Crystal, Space group, System, Method, Elastic strain energy per atom at a shear strain of 1.4% [meV atom⁻¹], Elastic strain energy per atom at a shear strain of 3.5% [meV atom⁻¹], Elastic strain energy per atom at a shear strain of 7% [meV atom⁻¹], Elastic strain energy per atom at a shear strain of 10.5% [meV atom⁻¹], Elastic strain energy per atom at a shear strain of 12.2% [meV atom⁻¹], Elastic strain energy per atom at a shear strain of 14% [meV atom⁻¹]
Ag, #225, fully relaxed (111)[1-10] shear deformation, r²SCAN, 0.2, 1.2, 4.7, 9.8, 12.7, 15.6